Simulation summary

formula, symmetry, theory, remark, ΔE_mix vs. I4/mcm SrHfO₃ and I4/mcm SrZrO₃ [meV/atom]
tetragonal ordered SrHf₀.₅Zr₀.₅O₃, I4/m, WC, doubtful: it includes the strain energy of another functional's geometry, -0.030